Computed values

| Compound | Space group | Method | Result |
|---|---|---|---|
| La2Ir3AuSn4 | P-4m2 | r²SCAN | Au 5d orbital occupancy per atom 9.6; mean energy of the filled gold 5d states measured from the Fermi level -5.23 eV; Sn 5s orbital occupancy per atom 1.4; mean energy of the filled tin 5s states measured from the Fermi level -7.97 eV; Sn 5p orbital occupancy per atom 2.7; mean energy of the filled tin 5p states measured from the Fermi level -3.36 eV |
| La10In3Te3 | P-62m | r²SCAN | In 5p orbital occupancy per atom 2.3; mean energy of the filled indium 5p states measured from the Fermi level -0.96 eV; Te 5s orbital occupancy per atom 1.6; mean energy of the filled tellurium 5s states measured from the Fermi level -12.05 eV; Te 5p orbital occupancy per atom 4.2; mean energy of the filled tellurium 5p states measured from the Fermi level -3.90 eV |
| Mg16AuZn12 | Cm | r²SCAN | Au 5d orbital occupancy per atom 9.8; mean energy of the filled gold 5d states measured from the Fermi level -5.33 eV; Zn 3d orbital occupancy per atom 10; mean energy of the filled zinc 3d states measured from the Fermi level -7.68 eV |
| Ti2Ga2Al | P4/m | r²SCAN | Al 3p orbital occupancy per atom 2.1; mean energy of the filled aluminum 3p states measured from the Fermi level -3.71 eV |